Relaxed structures from a DFT study of these cases:
- interstitial O in Al3Hf (I4/mmm)
- interstitial O next to a vacancy of Hf in Al3Hf (I4/mmm)
- off-center O on Al's site in Al3Hf (I4/mmm)

They can include metastable forms and reference structures, such as a clean host or a free molecule. Learned potentials proposed many of the starting structures, and made any amorphous part.

A periodic cell (Al192Hf63O), relaxed in r2SCAN:
256
Lattice="0 0 17.7043 0 15.692 8.8522 -15.692 0 8.8522" pbc="T T T"
Al -2.014 0 2.385
Al -7.846 0 4.429
Hf -5.891 1.964 4.436
Al -3.926 3.926 4.439
Al 0.001 3.934 4.434
Hf -1.965 5.893 4.434
Al 0 7.846 4.426
Al -3.931 0 4.457
Al -0.005 0 4.456
Hf -1.963 1.97 4.454
Al -9.811 0 6.635
Al -5.891 0 6.648
Al -7.851 1.963 6.643
Al -5.886 3.928 6.643
Al -1.96 3.929 6.647
Al -3.925 5.889 6.644
Al 0.001 5.889 6.643
Al -1.961 7.855 6.642
Al 0 9.817 6.631
Al -1.966 0 6.654
Al -3.929 1.961 6.652
Hf -11.777 0 8.851
Hf -7.853 0 8.851
Hf -3.926 0 8.855
Al -9.822 1.96 8.851
Al -5.888 1.963 8.853
Al -1.96 1.961 8.856
Hf -7.852 3.922 8.851
Hf -3.922 3.923 8.857
Hf 0.001 3.926 8.855
Al -9.821 5.873 8.852
Al -5.883 5.889 8.851
Al -1.961 5.889 8.851
Hf -7.841 7.852 8.851
Hf -3.916 7.857 8.852
Hf -0.002 7.855 8.851
Al -5.857 9.838 8.853
Al -1.96 9.833 8.853
Hf -0.003 11.786 8.85
Al -1.711 13.97 9.001
Al -13.68 0 11.092
Al -9.814 0 11.068
Al -5.9 0 11.057
Al -1.956 0 11.063
Al -15.689 1.995 11.126
Al -11.771 1.966 11.065
Al -7.854 1.964 11.062
Al -3.929 1.966 11.063
Al -13.726 3.918 11.063
Al -9.812 3.923 11.059
Al -5.887 3.928 11.062
Al -1.957 3.929 11.066
Al -11.771 5.882 11.059
Al -7.848 5.886 11.059
Al -3.925 5.886 11.063
Al 0.001 5.892 11.061
Al -9.808 7.843 11.06
Al -5.88 7.853 11.06
Al -1.962 7.852 11.064
Al -7.839 9.813 11.061
Al -3.918 9.817 11.06
Al 0.001 9.812 11.07
Al -5.876 11.778 11.06
Al -1.961 11.763 11.09
Al -3.911 13.737 11.074
Al -3.959 0 13.201
Al -11.765 0 13.268
Al -7.855 0 13.276
Hf -13.736 1.957 13.273
Hf -9.807 1.966 13.28
Hf -5.905 1.97 13.265
Hf -1.957 1.968 13.284
Al -11.772 3.922 13.282
Al -7.851 3.93 13.271
Al -3.928 3.921 13.284
Hf -13.728 5.89 13.281
Hf -9.809 5.885 13.277
Hf -5.884 5.884 13.278
Hf -1.964 5.888 13.273
Al -11.764 7.843 13.277
Al -7.844 7.844 13.277
Al -3.926 7.845 13.278
Al 0 7.846 13.278
Hf -13.723 9.794 13.27
Hf -9.805 9.804 13.277
Hf -5.884 9.806 13.278
Hf -1.965 9.799 13.286
Al -11.763 11.763 13.271
Al -7.845 11.764 13.281
Al -3.926 11.766 13.291
Al 0.001 11.758 13.287
Hf -9.801 13.726 13.274
Hf -5.891 13.728 13.288
Hf -1.963 13.722 13.307
Al -2.061 0 15.266
Al -13.727 0 15.495
Al -9.808 0 15.489
Al -5.892 0 15.469
Al -15.69 1.964 15.501
Al -11.769 1.958 15.49
Al -7.85 1.964 15.489
Al -3.968 1.971 15.451
Al -13.734 3.926 15.492
Al -9.81 3.925 15.491
Al -5.888 3.922 15.495
Al -1.965 3.91 15.491
Al -11.769 5.885 15.492
Al -7.844 5.883 15.494
Al -3.919 5.872 15.497
Al 0 5.875 15.483
Al -9.806 7.845 15.495
Al -5.879 7.838 15.495
Al -1.961 7.837 15.494
Al -13.732 7.851 15.493
Al -11.766 9.802 15.494
Al -7.846 9.806 15.495
Al -3.925 9.803 15.496
Al 0.001 9.803 15.495
Al -13.704 11.747 15.479
Al -9.808 11.768 15.495
Al -5.886 11.764 15.495
Al -1.96 11.763 15.499
Al -11.767 13.724 15.489
Al -7.851 13.729 15.495
Al -3.929 13.731 15.504
O -1.705 0 17.049
Hf -15.69 0 17.71
Hf -11.767 0 17.704
Hf -7.84 0 17.7
Hf -3.955 0 17.702
Al -13.73 1.961 17.705
Al -9.807 1.962 17.703
Al -5.892 1.964 17.712
Hf -3.851 3.83 17.704
Hf -11.772 3.922 17.704
Hf -7.846 3.921 17.703
Hf -0.003 3.906 17.702
Al -13.732 5.889 17.703
Al -9.808 5.885 17.704
Al -5.857 5.854 17.705
Al -1.96 5.859 17.705
Hf -7.841 7.84 17.704
Hf -3.916 7.835 17.704
Hf -0.002 7.837 17.703
Hf -11.773 7.851 17.703
Al -13.735 9.822 17.706
Al -9.821 9.819 17.704
Al -5.883 9.803 17.703
Al -1.961 9.803 17.704
Hf -11.815 11.813 17.703
Hf -7.852 11.77 17.704
Hf -3.922 11.769 17.709
Hf 0.001 11.766 17.707
Al -9.822 13.732 17.703
Al -5.888 13.729 17.705
Al -1.96 13.731 17.708
Al -13.913 13.907 17.681
Al -1.711 1.722 17.853
Al -13.725 0 19.917
Al -9.803 0 19.915
Al -5.883 0 19.93
Al -15.686 1.96 19.918
Al -11.763 1.959 19.916
Al -7.843 1.963 19.917
Al -3.911 1.955 19.927
Al -13.731 3.929 19.916
Al -9.805 3.926 19.915
Al -5.876 3.914 19.912
Al -1.961 3.929 19.942
Al -11.766 5.887 19.914
Al -7.839 5.879 19.913
Al -3.918 5.875 19.912
Al 0.001 5.88 19.922
Al -9.808 7.849 19.912
Al -5.88 7.839 19.913
Al -1.962 7.84 19.916
Al -13.73 7.852 19.914
Al -11.771 9.81 19.911
Al -7.848 9.806 19.911
Al -3.925 9.806 19.915
Al 0.001 9.8 19.913
Al -13.726 11.774 19.916
Al -9.812 11.769 19.911
Al -5.887 11.764 19.914
Al -1.957 11.763 19.918
Al -11.771 13.726 19.917
Al -7.854 13.728 19.914
Al -3.929 13.726 19.915
Al -15.689 13.697 19.978
Al -11.755 0 22.135
Hf -13.719 1.964 22.128
Hf -9.801 1.966 22.126
Al -15.681 3.937 22.109
Al -11.763 3.929 22.123
Al -7.845 3.928 22.134
Hf -13.723 5.898 22.122
Hf -9.805 5.888 22.129
Hf -5.884 5.886 22.13
Al -11.764 7.849 22.129
Al -7.844 7.848 22.129
Al -3.926 7.847 22.13
Hf -13.728 9.802 22.134
Hf -9.809 9.807 22.129
Hf -5.884 9.808 22.13
Hf -1.964 9.804 22.125
Al -11.772 11.77 22.134
Al -7.851 11.762 22.123
Al -3.928 11.771 22.136
Hf -13.736 13.735 22.126
Hf -9.807 13.726 22.132
Hf -5.905 13.722 22.117
Hf -1.957 13.724 22.137
Al -15.68 0 22.157
Al -13.674 0 24.302
Al -11.767 1.968 24.341
Al -15.648 2.082 24.269
Al -13.704 3.945 24.331
Al -9.808 3.924 24.347
Al -11.766 5.89 24.346
Al -7.846 5.886 24.347
Al -13.732 7.841 24.345
Al -9.806 7.847 24.347
Al -5.879 7.854 24.348
Al -11.769 9.807 24.344
Al -7.844 9.809 24.346
Al -3.919 9.82 24.349
Al -13.734 11.766 24.344
Al -9.81 11.767 24.343
Al -5.888 11.77 24.347
Al -1.965 11.782 24.343
Al -11.769 13.734 24.342
Al -7.85 13.728 24.341
Al -3.968 13.721 24.303
Al -15.69 13.728 24.353
Al -13.913 1.785 26.533
Hf -11.815 3.879 26.555
Al -13.735 5.87 26.559
Hf -11.773 7.841 26.555
Al -13.732 9.803 26.555
Al -9.808 9.807 26.556
Hf -11.772 11.77 26.556
Hf -7.846 11.771 26.555
Hf -3.851 11.862 26.557
Al -13.73 13.731 26.557
Al -9.807 13.73 26.555
Al -5.892 13.728 26.565
Al -13.73 7.84 28.766
Al -11.766 9.805 28.766
Al -13.731 11.763 28.768
Al -9.805 11.766 28.767
Al -15.686 13.732 28.771
Al -11.763 13.733 28.768
Al -7.843 13.729 28.769
Al -15.681 11.755 30.961
Hf -13.719 13.728 30.98
Al -15.648 13.61 33.121

A periodic cell (Al192Hf63O), relaxed in r2SCAN:
256
Lattice="0 0 17.7043 0 15.692 8.8522 -15.692 0 8.8522" pbc="T T T"
Al -0.006 2.025 2.23
Al -7.846 -0.001 4.428
Al -3.925 0.001 4.409
Al -0.001 -0.001 4.366
Hf -5.889 1.964 4.429
Hf -1.956 1.959 4.41
Al -3.922 3.922 4.43
Hf -1.966 5.892 4.433
Al 0 7.848 4.428
Al -5.885 0 6.638
Al -1.96 0.001 6.629
Al -7.847 1.963 6.639
Al -3.923 1.957 6.635
Al -0.001 1.96 6.63
Al -5.885 3.923 6.641
Al -1.958 3.923 6.637
Al -3.924 5.885 6.642
Al -0.001 5.887 6.64
Al -1.961 7.85 6.643
Al 0.002 9.816 6.635
Hf -0.001 -0.001 8.845
Al -9.806 1.971 8.849
Al -1.96 1.959 8.846
Hf -0.001 3.923 8.85
Al -1.961 5.885 8.85
Hf -7.851 -0.001 8.854
Hf -3.924 0 8.852
Al -14.042 1.65 8.88
Al -5.885 1.961 8.852
Hf -11.85 3.842 8.853
Hf -7.847 3.922 8.853
Hf -3.919 3.92 8.854
Al -9.836 5.856 8.853
Al -5.884 5.883 8.853
Hf -7.852 7.84 8.853
Hf -3.92 7.848 8.853
Hf 0 7.849 8.852
Al -5.875 9.817 8.852
Al -1.959 9.818 8.855
Hf -3.886 11.806 8.853
Al -9.798 -0.001 11.08
Al -5.889 0.001 11.066
Al -1.96 0.001 11.065
Al -11.762 1.962 11.076
Al -7.846 1.966 11.066
Al -3.922 1.956 11.07
Al -0.001 1.965 11.054
Al -13.73 3.93 11.076
Al -9.813 3.919 11.059
Al -5.884 3.924 11.065
Al -1.962 3.923 11.066
Al -11.773 5.879 11.059
Al -7.851 5.88 11.063
Al -3.922 5.885 11.066
Al -0.001 5.89 11.06
Al -9.812 7.841 11.063
Al -5.884 7.847 11.062
Al -1.96 7.849 11.064
Al -7.845 9.808 11.062
Al -3.921 9.809 11.06
Al 0.001 9.811 11.067
Al -5.883 11.771 11.06
Al -1.965 11.772 11.061
Al -3.92 13.727 11.061
Al -0.005 13.688 11.074
Al -2.004 15.687 11.074
Al -11.758 0.002 13.271
Al -7.844 0 13.281
Al -3.937 -0.001 13.269
Hf -13.736 1.956 13.267
Hf -9.798 1.966 13.286
Hf -5.891 1.967 13.277
Hf -1.954 1.953 13.299
Al -15.69 3.934 13.271
Al -11.772 3.92 13.28
Al -7.845 3.929 13.278
Al -3.922 3.922 13.281
Hf -13.726 5.894 13.286
Hf -9.808 5.884 13.277
Hf -5.885 5.886 13.277
Hf -1.966 5.889 13.277
Al -11.763 7.847 13.278
Al -7.846 7.846 13.275
Al -3.925 7.848 13.278
Al -0.001 7.846 13.28
Hf -13.725 9.801 13.277
Hf -9.806 9.807 13.277
Hf -5.884 9.808 13.276
Hf -1.962 9.805 13.28
Al -11.77 11.77 13.281
Al -7.844 11.767 13.278
Al -3.921 11.771 13.281
Al 0.001 11.767 13.261
Hf -9.803 13.726 13.277
Hf -5.887 13.73 13.28
Hf -1.959 13.733 13.267
Al -13.732 -0.002 15.482
Al -9.805 -0.001 15.493
Al -5.876 0.002 15.487
Al -11.767 1.957 15.487
Al -7.843 1.962 15.494
Al -3.935 1.985 15.503
Al -0.022 2.042 15.451
Al -13.735 3.925 15.487
Al -9.807 3.925 15.491
Al -5.891 3.929 15.494
Al -1.978 3.931 15.517
Al -11.767 5.885 15.491
Al -7.846 5.886 15.492
Al -3.928 5.892 15.495
Al -0.003 5.888 15.485
Al -13.73 7.849 15.494
Al -9.806 7.846 15.492
Al -5.884 7.847 15.491
Al -1.964 7.848 15.492
Al -11.763 9.801 15.494
Al -7.845 9.808 15.491
Al -3.923 9.811 15.49
Al 0 9.807 15.49
Al -13.707 11.757 15.503
Al -9.8 11.764 15.495
Al -5.881 11.769 15.49
Al -1.955 11.77 15.488
Al -11.761 13.714 15.517
Al -7.844 13.728 15.492
Al -3.922 13.737 15.488
Al 0.001 13.732 15.481
Al -9.804 15.689 15.485
Hf -11.769 -0.001 17.702
Hf -7.843 0 17.704
Hf -3.918 0.005 17.7
Al -1.848 1.877 17.744
Al -13.731 1.961 17.691
Al -9.807 1.961 17.702
Al -5.878 1.963 17.708
Hf -11.77 3.922 17.7
Hf -7.844 3.922 17.705
Hf -3.909 3.911 17.71
Hf -0.008 3.988 17.728
Al -13.731 5.885 17.702
Al -9.807 5.885 17.704
Al -5.881 5.882 17.707
Al -1.978 5.896 17.709
Hf -11.77 7.848 17.705
Hf -7.844 7.848 17.704
Hf -0.001 7.841 17.706
Hf -3.927 7.852 17.706
Al -13.729 9.814 17.708
Al -9.81 9.811 17.707
Al -5.882 9.81 17.704
Al -1.961 9.808 17.704
Hf -15.687 11.774 17.7
Hf -11.781 11.783 17.71
Hf -7.84 11.765 17.706
Hf -3.919 11.773 17.707
Hf 0 11.768 17.704
Al -9.796 13.714 17.709
Al -5.884 13.731 17.704
Al -1.96 13.732 17.698
Al -13.815 13.844 17.744
Hf -11.704 15.684 17.728
Al -13.727 -0.001 19.906
Al -9.802 -0.001 19.912
Al -5.881 0.001 19.919
Al -11.766 1.964 19.91
Al -7.844 1.961 19.916
Al -3.928 1.973 19.914
Al -13.728 3.926 19.91
Al -9.807 3.925 19.916
Al -5.887 3.926 19.917
Al -1.975 3.945 19.92
Al -11.767 5.885 19.916
Al -7.846 5.885 19.917
Al -3.93 5.893 19.92
Al -0.001 5.894 19.932
Al -13.731 7.848 19.916
Al -9.807 7.846 19.917
Al -5.886 7.847 19.92
Al -1.966 7.85 19.921
Al -11.766 9.805 19.917
Al -7.845 9.806 19.92
Al -3.925 9.808 19.92
Al 0.001 9.803 19.918
Al -13.719 11.764 19.914
Al -9.799 11.762 19.92
Al -5.884 11.767 19.92
Al -1.956 11.77 19.923
Al -11.747 13.717 19.92
Al -7.842 13.726 19.921
Al -3.922 13.736 19.923
Al 0.001 13.732 19.918
Al -13.667 15.686 19.934
Al -15.681 0.011 22.085
Al -11.759 0.003 22.088
Hf -13.715 1.977 22.095
Hf -9.803 1.963 22.126
Al -15.689 3.933 22.088
Al -11.763 3.929 22.142
Al -7.847 3.925 22.129
Hf -13.729 5.889 22.126
Hf -9.808 5.884 22.135
Hf -5.887 5.884 22.134
Al -11.767 7.845 22.129
Al -7.847 7.845 22.133
Al -3.929 7.846 22.134
Hf -13.728 9.803 22.133
Hf -9.808 9.805 22.134
Hf -5.885 9.807 22.134
Hf -1.967 9.799 22.128
Al -11.77 11.77 22.134
Al -7.846 11.763 22.134
Al -3.922 11.77 22.127
Al -0.001 11.755 22.122
Hf -13.733 13.736 22.114
Hf -9.8 13.726 22.138
Hf -5.893 13.725 22.128
Hf -1.952 13.74 22.15
Al -11.78 1.942 24.337
Al -13.75 3.912 24.337
Al -7.853 5.878 24.348
Al -13.729 7.845 24.344
Al -9.814 7.839 24.348
Al -5.887 7.844 24.349
Al -11.769 9.807 24.345
Al -7.848 9.805 24.349
Al -3.926 9.803 24.349
Al -13.735 11.769 24.339
Al -9.807 11.768 24.346
Al -5.889 11.766 24.349
Al -1.983 11.751 24.344
Al -0.01 13.611 24.308
Al -11.769 13.734 24.341
Al -7.842 13.731 24.347
Al -3.941 13.709 24.344
Al -2.081 15.682 24.308
Al -9.819 3.913 24.352
Al -11.779 5.873 24.352
O -14.992 0.7 25.308
Al -1.791 13.901 26.533
Al -13.721 5.886 26.554
Hf -11.77 7.845 26.557
Al -13.731 9.807 26.557
Al -9.809 9.808 26.557
Hf -11.772 11.773 26.558
Hf -7.844 11.772 26.558
Al -13.733 13.732 26.55
Al -9.807 13.731 26.554
Al -5.874 13.733 26.56
Al -13.726 7.846 28.77
Al -11.768 9.808 28.77
Al -13.736 11.77 28.774
Al -9.807 11.77 28.77
Al -11.769 13.73 28.77
Al -7.843 13.732 28.769
Hf -13.739 13.738 31.003
Al -13.65 15.67 33.156

A periodic cell (Al191Hf64O), relaxed in r2SCAN:
256
Lattice="0 0 17.7043 0 15.692 8.8522 -15.692 0 8.8522" pbc="T T T"
Al -0.009 1.954 2.229
Al -1.961 0.036 2.407
Al -7.851 0.005 4.433
Al -3.928 3.928 4.433
Hf -1.962 5.885 4.426
Al -3.931 0.008 4.512
Hf -1.961 1.977 4.451
Al -9.812 0.001 6.642
Al -7.852 1.963 6.641
Al -5.886 3.929 6.641
Al -1.962 3.931 6.644
Al -3.924 5.889 6.642
Al 0.001 5.889 6.642
Al -1.962 7.855 6.64
Al -0.009 9.815 6.623
Al -5.893 0.007 6.651
Al -1.962 0.011 6.663
Al -3.93 1.97 6.651
Hf -7.851 0 8.852
Hf -3.927 0.004 8.852
Al -13.828 1.864 8.852
Al -9.822 1.955 8.852
Al -5.888 1.965 8.852
Al -1.962 1.966 8.852
Hf -11.798 3.894 8.852
Hf -7.847 3.924 8.852
Hf -3.923 3.928 8.852
Hf 0.001 3.928 8.852
Al -9.808 5.885 8.852
Al -5.878 5.899 8.852
Al -1.962 5.896 8.852
Hf -7.817 7.875 8.852
Hf -3.91 7.867 8.852
Hf -0.013 7.867 8.852
Al -1.962 9.845 8.852
Al -5.787 9.905 8.852
Hf -3.567 12.125 8.852
Hf -0.356 12.125 8.852
O -1.961 13.731 8.852
Hf -0.356 15.336 8.852
Al -1.962 0.011 11.042
Al -9.812 0.001 11.062
Al -5.893 0.007 11.053
Al -11.784 1.953 11.06
Al -7.852 1.963 11.063
Al -3.93 1.97 11.053
Al -13.739 3.908 11.06
Al -9.81 3.923 11.058
Al -5.886 3.929 11.063
Al -1.962 3.931 11.06
Al -11.769 5.882 11.058
Al -7.846 5.887 11.058
Al -3.924 5.889 11.062
Al 0.001 5.889 11.062
Al -9.805 7.846 11.058
Al -5.876 7.861 11.06
Al -1.962 7.855 11.064
Al -7.831 9.816 11.06
Al -3.914 9.815 11.081
Al -0.009 9.815 11.081
Al -5.877 11.778 11.081
Al -1.962 11.733 11.259
Al -3.959 13.731 11.259
Al -3.931 0.008 13.192
Al -11.764 0.005 13.285
Al -7.851 0.005 13.272
Hf -13.727 1.965 13.28
Hf -9.808 1.964 13.278
Hf -5.888 1.965 13.277
Hf -1.962 1.977 13.254
Al -15.687 3.928 13.285
Al -11.768 3.924 13.287
Al -7.847 3.924 13.27
Al -3.928 3.928 13.272
Hf -13.728 5.885 13.278
Hf -9.808 5.885 13.278
Hf -5.887 5.885 13.278
Hf -1.962 5.885 13.278
Al -15.687 7.841 13.272
Al -11.768 7.845 13.27
Al -7.847 7.845 13.287
Al -3.928 7.841 13.285
Hf -13.727 9.804 13.277
Hf -9.808 9.805 13.278
Hf -5.888 9.804 13.28
Hf -1.962 9.792 13.303
Al -11.764 11.764 13.272
Al -7.851 11.764 13.285
Hf -9.808 13.731 13.278
Hf -5.9 13.731 13.303
Hf -1.962 13.731 13.329
Al -15.684 0.008 13.364
Al -3.931 11.761 13.364
Al -1.961 0.036 15.298
Al -13.722 0.007 15.503
Al -9.803 0.001 15.494
Al -15.685 1.97 15.503
Al -11.763 1.963 15.493
Al -7.831 1.953 15.496
Al -3.914 1.954 15.475
Al -0.009 1.954 15.475
Al -13.729 3.929 15.493
Al -9.805 3.923 15.498
Al -5.876 3.908 15.496
Al -1.962 3.914 15.493
Al -11.769 5.887 15.498
Al -7.846 5.882 15.498
Al -3.924 5.88 15.494
Al 0.001 5.88 15.494
Al -9.81 7.846 15.498
Al -5.886 7.84 15.493
Al -1.962 7.838 15.496
Al -13.739 7.861 15.496
Al -11.784 9.816 15.496
Al -7.852 9.806 15.493
Al -3.93 9.799 15.503
Al -13.738 11.778 15.475
Al -9.812 11.768 15.494
Al -5.893 11.762 15.503
Al -1.961 11.758 15.515
Al -11.778 13.731 15.493
Al -7.854 13.731 15.496
Al -3.934 13.731 15.515
Hf -15.688 0.004 17.704
Hf -11.764 0 17.704
Al -5.787 1.864 17.704
Al -1.961 1.924 17.704
Al -13.727 1.965 17.704
Al -9.793 1.955 17.704
Hf -11.768 3.924 17.704
Hf -7.817 3.894 17.704
Hf -3.91 3.902 17.704
Hf -0.013 3.902 17.704
Al -13.737 5.899 17.704
Al -9.808 5.885 17.704
Al -5.878 5.87 17.704
Al -1.961 5.873 17.704
Hf -7.847 7.845 17.704
Hf -3.924 7.841 17.704
Hf 0.001 7.841 17.704
Hf -11.798 7.875 17.704
Al -9.822 9.814 17.704
Al -5.888 9.804 17.704
Al -1.961 9.803 17.704
Al -13.828 9.905 17.704
Hf -11.79 11.782 17.704
Hf -7.851 11.769 17.704
Hf -3.927 11.765 17.704
Al -13.768 13.731 17.704
Al -9.819 13.731 17.704
Al -5.889 13.731 17.704
Al -1.961 13.731 17.704
Hf -11.79 15.679 17.704
Al -13.722 0.007 19.905
Al -9.803 0.001 19.915
Al -15.685 1.97 19.905
Al -11.763 1.963 19.915
Al -7.831 1.953 19.912
Al -3.914 1.954 19.934
Al -13.729 3.929 19.915
Al -9.805 3.923 19.911
Al -5.876 3.908 19.912
Al -1.961 3.914 19.916
Al -11.769 5.887 19.911
Al -7.846 5.882 19.911
Al -3.924 5.88 19.915
Al 0.001 5.88 19.915
Al -9.81 7.846 19.911
Al -5.886 7.84 19.915
Al -1.961 7.838 19.913
Al -13.739 7.861 19.912
Al -11.784 9.816 19.912
Al -7.852 9.806 19.915
Al -3.93 9.799 19.905
Al -13.738 11.778 19.934
Al -9.812 11.768 19.915
Al -5.893 11.762 19.905
Al -1.961 11.758 19.894
Al -11.778 13.731 19.916
Al -7.854 13.731 19.913
Al -3.934 13.731 19.894
Al -13.738 15.683 19.934
Al -15.656 13.731 20.111
Al -15.684 0.008 22.044
Al -3.931 11.761 22.044
Al -11.764 0.005 22.124
Hf -13.727 1.965 22.129
Hf -9.808 1.964 22.13
Hf -5.888 1.965 22.132
Al -15.687 3.928 22.124
Al -11.768 3.924 22.122
Al -7.847 3.924 22.139
Hf -13.728 5.885 22.13
Hf -9.808 5.885 22.13
Hf -5.887 5.885 22.13
Al -15.687 7.841 22.137
Al -11.768 7.845 22.139
Al -7.847 7.845 22.122
Al -3.928 7.841 22.124
Hf -13.727 9.804 22.132
Hf -9.808 9.805 22.13
Hf -5.888 9.804 22.129
Hf -1.961 9.792 22.106
Al -11.764 11.764 22.137
Al -7.851 11.764 22.124
Hf -9.808 13.731 22.13
Hf -5.9 13.731 22.106
Hf -1.961 13.731 22.079
Al -15.684 11.761 22.216
Hf -13.715 13.731 22.155
Al -1.961 11.733 24.15
Al -3.959 13.731 24.15
Al -11.784 1.953 24.348
Al -13.739 3.908 24.348
Al -13.729 7.84 24.346
Al -5.876 7.861 24.348
Al -11.763 9.806 24.346
Al -7.831 9.816 24.348
Al -3.914 9.815 24.327
Al -9.803 11.768 24.346
Al -5.877 11.778 24.327
Al -11.761 13.731 24.348
Al -7.837 13.731 24.345
Al -5.877 15.683 24.327
Al -9.81 3.923 24.35
Al -11.769 5.882 24.35
Al -7.846 5.887 24.35
Al -9.805 7.846 24.35
Al -15.685 9.799 24.355
Al -13.722 11.762 24.355
Al -15.681 13.731 24.367
Al -13.737 5.87 26.556
Hf -11.768 7.845 26.556
Al -13.727 9.804 26.556
Al -9.793 9.814 26.556
Hf -15.688 11.765 26.556
Hf -11.764 11.769 26.556
Hf -7.825 11.782 26.556
Al -13.726 13.731 26.556
Al -9.796 13.731 26.556
Al -5.847 13.731 26.556
Hf -3.567 15.336 26.556
Hf -7.825 15.679 26.556
Al -15.681 13.731 28.746
Al -13.729 7.84 28.767
Al -15.685 9.799 28.758
Al -11.763 9.806 28.767
Al -13.722 11.762 28.758
Al -9.803 11.768 28.767
Al -11.761 13.731 28.765
Al -7.837 13.731 28.768
Al -5.877 15.683 28.786
Al -15.684 11.761 30.896
Hf -13.715 13.731 30.958
Al -15.656 13.731 33.002
Al -13.738 15.683 33.179
